With HSE06 ΔSCF on r2SCAN+rVV10 geometries, we obtain for a Cl atom (in Cl5Si2; bonded to Si; Cl-Si 2.10 Å) of reacted Si2Cl6 (split into Cl5Si2 (on Ge) and Cl (on Si)) on clean, dimerized Si0.5Ge0.5(100) with p(2x2) dimer buckling (coverage 0.82 per nm²) (remark: its lab check passed, but had no case like this; one random arrangement of the alloy; other products may be lower) a Cl 2p3/2 BE (vs. E_vac of the adsorbate-free surface, one-point calibration to experiment) of 205.19 eV.